Calculated properties

At the PET-OMat-S (machine-learned potential) level, neutral Al on the Ru site in AlCoRhRu [P3m1] (36-atom cell, from the pure elements) shows a formation energy of -0.70 eV.
At the PBEsol level, Zn2Ni3W [P4/mmm] shows an elastic constant C33 of 238.7 GPa, an elastic constant C44 of 134.8 GPa, a Poisson's ratio (Hill average) of 0.301, a longitudinal speed of sound in a polycrystal of 5.330 km/s, a transverse speed of sound in a polycrystal of 2.843 km/s and an elastic Debye temperature of 413.2 K.
At the HSE06 level, a neutral Al monovacancy in AlSc5N6 [Pmmm] (48-atom cell) (remark: doubtful) shows a net spin moment of the cell of 0.000 μB and a largest spin moment on one atom of 0.001 μB.
At the PBEsol level, Li3Na2SbO5 [Cm] shows a formation energy of -1.76 eV per atom.
At the mBEEF level, AlPdMgBa [R3m] (remark: doubtful: it includes the strain energy of another functional's geometry) shows a formation energy of -0.49 eV per atom.
At the N12 level, neutral As on the Ir site (site 2 of 3) in CuIr4La2As3 [P-4m2] (40-atom cell, from the pure elements) (remark: doubtful: it includes the strain energy of another functional's geometry) shows a formation energy of 1.23 eV.
According to HSE06+D3, a sheet of TeSe2 [C2] (2 layers) has a calculated smallest direct gap of 2.377 eV and a hole mass (harmonic mean over directions) of 0.641 m_e.
At the SCAN+rVV10 level, Se substituting for O (5-fold site) in Sr3SiO5 [P4/ncc] (1 in 20) (remark: doubtful: it includes the strain energy of another functional's geometry) shows a substitution energy of 3.53 eV.
According to r2SCAN, As substituting for Ge in Y8GaGe3Te4 [R-3m] (1 in 6) has a substitution energy of -1.86 eV.
According to PBEsol, NiRu5 [R32] has a lowest optical phonon at the zone centre (negative if imaginary) of 162.7 cm⁻¹.
According to HSE03, a (110) thin film of AuMgBa2 (about 8 Å thick (on the ordered crystal's own axes)) has a work function of 2.43 eV.
At the optPBE-vdW level, neutral N at an interstitial site in Ti6CSb2 [P-62m] (27-atom cell) shows a density of states within about 0.4 eV of the Fermi level of 0.797 states/eV per atom.
At the HSE06 level, ZrIr2In [P4/mmm] shows a density of states within about 0.4 eV of the Fermi level of 0.268 states/eV per atom.
According to MACE-MPA-0 (machine-learned potential), a neutral Li interstitial in SrPdPO5 [C2/c] (32-atom cell, from the pure elements) has a formation energy of -2.71 eV.
At the r2SCAN+SOC level, the (100) surface of Cd3Zn3S4Se2 [C2] (18.1 Å film) shows an ionization potential of 6.10 eV.
At the PBEsol level, BaAg2Bi2 [Cmme] shows a density of states within about 0.4 eV of the Fermi level of 0.307 states/eV per atom.
According to rVV10, a two-dimensional crystal of CdPSe2S [C2/m] (1 layer) has an electron affinity of 4.51 eV.
According to r2SCAN, Te substituting for Br in a sheet of YFBr2 (1 in 18) has an electron affinity of 5.45 eV.
At the PBEsol level, a neutral Cd vacancy in CdHgSeTe [R3m] (28-atom cell, from the pure elements) shows a formation energy of 2.28 eV.
At the vdW-DF-C09 level, neutral Sr on the Ba site in ZnSrBaAs2 [Cmc2_1] (30-atom cell, from the pure elements) (remark: doubtful: it includes the strain energy of another functional's geometry) shows a formation energy of 0.17 eV.
At the r2SCAN level, Sn2Ge3C (100) [Imm2] (9.7 Å film) (remark: doubtful: the gap is so narrow that the bands may be crossed or inverted) shows a calculated smallest direct gap of 0.157 eV.
At the r2SCAN level, Ru2Si (100) [C2/m] (9.7 Å film) shows a density of states within about 0.2 eV of the Fermi level of 0.793 states/eV per atom.
According to r2SCAN, Ta2SbO7F [Cmmm] has a hole mass (harmonic mean over directions) of 2.176 m_e.
According to vdW-DF-cx, the (101) surface of CuGa2Te4 [I-42m] (5.2 Å film) has a density of states within about 0.2 eV of the Fermi level of 1.121 states/eV per atom.
According to HSE06, GaZnAgTe3 (010) [Cm] (4.3 Å film) has a calculated band gap of 2.57 eV.
According to PET-OMat-S (machine-learned potential), ZrScMg [I4mm] has an elastic constant C44 of 45.49 GPa, a Poisson's ratio (Hill average) of 0.277, a longitudinal speed of sound in a polycrystal of 4.898 km/s, a transverse speed of sound in a polycrystal of 2.719 km/s and an elastic Debye temperature of 315.1 K.
At the PBEsol level, Rh2NbCa (110) [P4/mmm] (8.9 Å film) shows a work function of 3.65 eV.
According to HSE06, Hf2La2O5Se2 (101) [I4/mmm] (4.0 Å film) has a mean distance to the nearest neighbour of 2.244 Å, a distance between the film's outermost nuclei of 2.818 Å and a shortest distance between two atoms of 1.913 Å.
At the r2SCAN+D3(BJ) level, a neutral O monovacancy in BiBa7Sb2O2 [I4/mmm] (24-atom cell) shows a density of states within about 0.4 eV of the Fermi level of 0.659 states/eV per atom.
According to LDA, PdNi4Cu2 [Cm] has a net magnetic moment of 0.28 μB per atom.
According to HSE06, FeV3Hf2 (10-10) [P6_3/mmc] (8.9 Å film) (remark: doubtful: it includes the strain energy of another functional's geometry) has a surface energy of 2.49 J/m².
According to r2SCAN+rVV10, As substituting for Te (next to 3 Ge) in Ge2Bi2S2Te3 [R3m] (16.7% As) has a lattice constant a of 4.072 Å, a lattice constant c of 51.87 Å, a mean distance from the doped site to its 3 nearest neighbours of 2.559 Å and a change in volume per atom of -2.480 %.